First-principles data

* second intermediate in the aqueous cleavage of the Si-N bond of Si(NHSiH3)2F-NHSiH3 (a cluster model of silicon nitride) by F⁻ with NH4⁺, 3 further explicit waters, etchant at 1 mol/L, its parts already together, associative path; at this point: adduct: ωB97M-V/SMD//B3LYP-D4 Wiberg bond order between the central Si and the leaving N 0.52, intrinsic atomic orbital (IAO) charge on the Si center 1.83 e, charge of the departing N atom in the intrinsic atomic orbital basis -0.95 e
* the second transition state in the aqueous cleavage of the Si-N bond of Si(NH2)2(OH)-NHSiH3 (a cluster model of silicon nitride) by HF with H3O⁺, 3 further explicit waters, etchant at 1 mol/L, its parts already together, associative path; at this point: 2 H transfers: ωB97M-V/SMD//B3LYP-D4 Wiberg bond order between the central Si and the leaving N 0.78, intrinsic atomic orbital (IAO) charge on the Si center 1.81 e, charge of the departing N atom in the intrinsic atomic orbital basis -1.18 e
* the first transition state in the aqueous cleavage of the Si-N bond of Si(NH2)2(OH)-NHSiH3 (a cluster model of silicon nitride) by HF2⁻, 3 further explicit waters, etchant at 1 mol/L, associative path; at this point: Si-F forms: ωB97M-V/SMD//B3LYP-D4 Wiberg bond order between the central Si and the leaving N 0.81, intrinsic atomic orbital (IAO) charge on the Si center 1.81 e, charge of the departing N atom in the intrinsic atomic orbital basis -1.19 e, WBI of the forming Si–F bond 0.13
* fifth intermediate in the aqueous cleavage of the Si-N bond of Si(NH2)2F-NHSiH3 (a cluster model of silicon nitride) by water (helped by H2SO4), 3 further explicit waters, etchant at 1 mol/L, its parts already together, associative path; at this point: adduct: ωB97M-V/SMD//B3LYP-D4 Wiberg bond order between the central Si and the leaving N 0.48, intrinsic atomic orbital (IAO) charge on the Si center 1.80 e, charge of the departing N atom in the intrinsic atomic orbital basis -0.94 e
* second intermediate in the aqueous cleavage of the Si-N bond of Si(OSiH3)(NH2)2-NHSiH3 (a cluster model of silicon oxynitride) by water, 3 further explicit waters, in pure water, associative path; at this point: adduct: ωB97M-V/SMD//B3LYP-D4 Wiberg bond order between the central Si and the leaving N 0.44, intrinsic atomic orbital (IAO) charge on the Si center 1.77 e, charge of the departing N atom in the intrinsic atomic orbital basis -0.96 e
* second transition state in the aqueous cleavage of the Si-N bond of Si(NHSiH3)3-NH2 (a cluster model of silicon nitride) by H3PO4 with H3O⁺, 3 further explicit waters, etchant at 1 mol/L, its parts already together, associative path; at this point: H transfer: ωB97M-V/SMD//B3LYP-D4 Wiberg bond order between the central Si and the leaving N 0.42, intrinsic atomic orbital (IAO) charge on the Si center 1.70 e, charge of the departing N atom in the intrinsic atomic orbital basis -0.76 e
* the intermediate in the aqueous cleavage of the Si-N bond of Si(OH)3-NH2 (a cluster model of silicon nitride) by water (helped by acetic acid), 3 further explicit waters, etchant at 1 mol/L, associative path; at this point: adduct: ωB97M-V/SMD//B3LYP-D4 Wiberg bond order between the central Si and the leaving N 0.40, intrinsic atomic orbital (IAO) charge on the Si center 1.86 e, charge of the departing N atom in the intrinsic atomic orbital basis -0.76 e
* the third intermediate in the aqueous cleavage of the Si-N bond of Si(NH2)(OH)2-NHSiH3 (a cluster model of silicon nitride) by acid hydrolysis with H3O⁺, 3 further explicit waters, etchant at 1 mol/L, associative path; at this point: adduct: ωB97M-V/SMD//B3LYP-D4 Wiberg bond order between the central Si and the leaving N 0.42, intrinsic atomic orbital (IAO) charge on the Si center 1.84 e, charge of the departing N atom in the intrinsic atomic orbital basis -0.93 e
* first transition state (TS1) for breaking the Si-N bond of the Si3N4 model cluster SiF3-NHSiH3 with HF2⁻(aq), no further explicit waters, etchant at 1 mol/L, associative path; at this point: Si-F forms: ωB97M-V/SMD//B3LYP-D4 Wiberg bond order between the central Si and the leaving N 0.86, intrinsic atomic orbital (IAO) charge on the Si center 2.07 e, charge of the departing N atom in the intrinsic atomic orbital basis -1.23 e, WBI of the forming Si–F bond 0.04
* sixth transition state in the aqueous cleavage of the Si-N bond of Si(NH2)2F-NHSiH3 (a cluster model of silicon nitride) by HF2⁻, 1 further explicit water, etchant at 1 mol/L, associative path; at this point: Si-N breaks: ωB97M-V/SMD//B3LYP-D4 Wiberg bond order between the central Si and the leaving N 0.16, intrinsic atomic orbital (IAO) charge on the Si center 1.88 e, charge of the departing N atom in the intrinsic atomic orbital basis -0.98 e
* the first transition state in the aqueous cleavage of the Si-N bond of Si(OH)3-NH2 (a cluster model of silicon nitride) by water, 3 further explicit waters, in pure water, associative path; at this point: Si-O forms and 2 H transfers: ωB97M-V/SMD//B3LYP-D4 Wiberg bond order between the central Si and the leaving N 0.46, intrinsic atomic orbital (IAO) charge on the Si center 1.85 e, charge of the departing N atom in the intrinsic atomic orbital basis -0.77 e, WBI of the forming Si–O bond 0.28
* first saddle point along the reaction coordinate for Si–N cleavage by HF2⁻ in water (SiCN modeled as a Si(OH)3-NHCH3 cluster), 3 further explicit waters, etchant at 1 mol/L, associative path; at this point: Si-F forms: ωB97M-V/SMD//B3LYP-D4 Wiberg bond order between the central Si and the leaving N 0.49, intrinsic atomic orbital (IAO) charge on the Si center 1.89 e, charge of the departing N atom in the intrinsic atomic orbital basis -0.64 e, WBI of the forming Si–F bond 0.15
* second transition state in the aqueous cleavage of the Si-N bond of Si(NH2)2(OH)-NHSiH3 (a cluster model of silicon nitride) by F⁻ with NH4⁺, 3 further explicit waters, etchant at 1 mol/L, its parts already together, associative path; at this point: H transfer: ωB97M-V/SMD//B3LYP-D4 Wiberg bond order between the central Si and the leaving N 0.75, intrinsic atomic orbital (IAO) charge on the Si center 1.79 e, charge of the departing N atom in the intrinsic atomic orbital basis -1.18 e
* the third intermediate in the aqueous cleavage of the Si-N bond of Si(NH2)2F-NHSiH3 (a cluster model of silicon nitride) by H3PO4, 4 further explicit waters, etchant at 1 mol/L, associative path; at this point: adduct: ωB97M-V/SMD//B3LYP-D4 Wiberg bond order between the central Si and the leaving N 0.69, intrinsic atomic orbital (IAO) charge on the Si center 1.81 e, charge of the departing N atom in the intrinsic atomic orbital basis -1.20 e
* INT2 structure on the aqueous-phase pathway for Si–N scission of Si(NH2)3-N(CH3)2 (a molecular model of SiCN) by the OH⁻ anion, 3 further explicit waters, etchant at 1 mol/L, associative path; at this point: adduct: ωB97M-V/SMD//B3LYP-D4 Wiberg bond order between the central Si and the leaving N 0.33, intrinsic atomic orbital (IAO) charge on the Si center 1.71 e, charge of the departing N atom in the intrinsic atomic orbital basis -0.49 e, new-bond Si–O Wiberg index 0.58
* the third transition state in the aqueous cleavage of the Si-N bond of Si(NH2)2(OH)-NHSiH3 (a cluster model of silicon nitride) by H3PO4, 3 further explicit waters, etchant at 1 mol/L, associative path; at this point: Si-N breaks: ωB97M-V/SMD//B3LYP-D4 Wiberg bond order between the central Si and the leaving N 0.07, intrinsic atomic orbital (IAO) charge on the Si center 1.86 e, charge of the departing N atom in the intrinsic atomic orbital basis -1.02 e
* second transition state in the aqueous cleavage of the Si-N bond of SiH2(NH2)-NHSiH3 (a cluster model of hydrogen-rich nitride or polysilazane) by OH⁻, 3 further explicit waters, etchant at 1 mol/L, associative path; at this point: Si-N breaks and 2 H transfers: ωB97M-V/SMD//B3LYP-D4 Wiberg bond order between the central Si and the leaving N 0.41, intrinsic atomic orbital (IAO) charge on the Si center 1.27 e, charge of the departing N atom in the intrinsic atomic orbital basis -1.08 e
* second intermediate in the aqueous cleavage of the Si-N bond of Si(OH)2-NH in the ring Si(OH)2NH(SiH2NH)3 (a cluster model of silicon nitride) by F⁻, 3 further explicit waters, etchant at 1 mol/L, associative path; at this point: adduct: ωB97M-V/SMD//B3LYP-D4 Wiberg bond order between the central Si and the leaving N 0.77, intrinsic atomic orbital (IAO) charge on the Si center 1.83 e, charge of the departing N atom in the intrinsic atomic orbital basis -1.19 e, new-bond Si–F Wiberg index 0.38
* second transition state in the aqueous cleavage of the Si-N bond of Si(NH2)2(OH)-NHSiH3 (a cluster model of silicon nitride) by HF with acetic acid, 3 further explicit waters, etchant at 1 mol/L, its parts already together, associative path; at this point: H transfer: ωB97M-V/SMD//B3LYP-D4 Wiberg bond order between the central Si and the leaving N 0.79, intrinsic atomic orbital (IAO) charge on the Si center 1.82 e, charge of the departing N atom in the intrinsic atomic orbital basis -1.18 e
* third transition state for Si–N bond breaking in aqueous silicon nitride etching by H2O with the aid of H3PO4 (cluster model Si(NH2)3-NHSiF3), 3 further explicit waters, etchant at 1 mol/L, associative path; at this point: 2 H transfers: ωB97M-V/SMD//B3LYP-D4 Wiberg bond order between the central Si and the leaving N 0.72, intrinsic atomic orbital (IAO) charge on the Si center 1.74 e, charge of the departing N atom in the intrinsic atomic orbital basis -1.21 e
* second transition state in the aqueous cleavage of the Si-N bond of Si(NH2)3-NHSiH3 (a cluster model of silicon nitride) by water (helped by H2PO4⁻), 3 further explicit waters, etchant at 1 mol/L, associative path; at this point: H transfer: ωB97M-V/SMD//B3LYP-D4 Wiberg bond order between the central Si and the leaving N 0.65, intrinsic atomic orbital (IAO) charge on the Si center 1.71 e, charge of the departing N atom in the intrinsic atomic orbital basis -1.17 e
* first transition state in the aqueous cleavage of the Si-N bond of Si(NHSiH3)3-NH2 (a cluster model of silicon nitride) by HO2⁻ (keeping its O-O bond), 3 further explicit waters, etchant at 1 mol/L, associative path; at this point: Si-O forms: ωB97M-V/SMD//B3LYP-D4 Wiberg bond order between the central Si and the leaving N 0.73, intrinsic atomic orbital (IAO) charge on the Si center 1.71 e, charge of the departing N atom in the intrinsic atomic orbital basis -0.99 e, WBI of the forming Si–O bond 0.16
* third transition structure along the Si–N scission pathway for the aqueous reaction of H3PO4 with silicon nitride modeled as a Si(NH2)F2-N(SiH3)2 cluster, 3 further explicit waters, etchant at 1 mol/L, associative path; at this point: Si-O forms: ωB97M-V/SMD//B3LYP-D4 Wiberg bond order between the central Si and the leaving N 0.71, intrinsic atomic orbital (IAO) charge on the Si center 1.89 e, charge of the departing N atom in the intrinsic atomic orbital basis -1.34 e, WBI of the forming Si–O bond 0.08
* first intermediate in the aqueous cleavage of the Si-N bond of Si(NH2)3-NHSiH3 (a cluster model of silicon nitride) by NH2OH (by its O), 3 further explicit waters, etchant at 1 mol/L, associative path; at this point: adduct: ωB97M-V/SMD//B3LYP-D4 Wiberg bond order between the central Si and the leaving N 0.75, intrinsic atomic orbital (IAO) charge on the Si center 1.72 e, charge of the departing N atom in the intrinsic atomic orbital basis -1.18 e, new-bond Si–O Wiberg index 0.55